First-principles data

RhCo [P-6m2, hexagonal], +2% (0001) biaxial strain
functional: LDA
net spin moment: 0.93 μB per atom

PVO3 [P4mm], at 5 GPa
functional: PBE
net spin moment: 0.24 μB per atom

PrCu₃C₂ [P6/mmm, hexagonal]
functional: LDA
net spin moment: 0.37 μB per atom

NiFe [R-3m]
functional: PBEsol
net spin moment: 1.57 μB per atom
measured: Fe0.5Ni0.5 (alloy, Fm-3m): saturation moment per atom = 1.56 μB (single crystal, 300 K, disordered, volume magnetization)

BaSrRu₂O₆ [Imm2, orthorhombic], +1% (001) biaxial strain
functional: HSE06
net spin moment: 0.40 μB per atom

LiMn₂Te₄ [Fd-3m, cubic], magnetic ordering: ferromagnetic
functional: r2SCAN
net spin moment: 1.00 μB per atom

Sr₃Ti₄Mn₂O₁₅ [C2/m, monoclinic]
functional: r2SCAN
net spin moment: 0.25 μB per atom

TiCuBi [P63/mmc]
functional: PBE
net spin moment: 0.32 μB per atom

BaSrCrBiSe₆ [F-43m, cubic]
functional: LAK
net spin moment: 0.31 μB per atom

bixbyite gadolinium(III) oxide
functional: PBE+U
net spin moment: 2.80 μB per atom

NiCu [C2/m, monoclinic], +3.6% shear, axes [001] and [010]
functional: PBEsol
net spin moment: 0.13 μB per atom

Sc₂Mn₂N₃Cl₃ [P-6m2, hexagonal]
functional: PBE
net spin moment: 0.69 μB per atom